Computed values

Crystal, Symmetry, System, Theory, Result
V5S4, "I4/m, No. 87", "neutral vanadium vacancy, Wyckoff position 8h (0.3, 0.38, 0), in the V-rich limit", r²SCAN, formation energy without structural relaxation 1.12 eV; change in net magnetisation 2.7 μ_B
orthorhombic nickel germanide, -, "neutral germanium vacancy, germanium-rich environment", r²SCAN, formation energy without structural relaxation 2.03 eV; change in net magnetisation 0.0 μ_B
Ba3Si6O9N4, "P3, No. 143", "neutral barium vacancy, Ba-rich chemical potential, lattice site 1c, frac. coords. [2/3, 1/3, 0.19]", r²SCAN, formation energy without structural relaxation 11.19 eV
Tb2Pd2Pb, P4/mbm, "neutral Pd vacancy, Pd-rich", r²SCAN, formation energy without structural relaxation 1.66 eV; change in total magnetization ΔM (4f moments not counted) 0.0 μ_B
Ti3O3N2, Cmcm, "neutral O vacancy, site 8f at 0 0.04 0.12, O-rich", r²SCAN, formation energy without structural relaxation 5.88 eV; change in net magnetisation 0.0 μ_B
SrGaGe, P63/mmc, "neutral Sr vacancy, site 2b at 0 0 0.25, Sr-rich", r²SCAN, formation energy without structural relaxation 2.81 eV
Y3InC, Pm-3m, "neutral Y vacancy, Y-rich", r²SCAN, formation energy without structural relaxation 4.94 eV
ordered Hf0.75Zr0.25O2, "P1, No. 1", "neutral oxygen vacancy, 1a site (0.81, 0.25, 0.7), O-rich conditions", r²SCAN, formation energy without structural relaxation 6.59 eV; change in net magnetisation 0.0 μ_B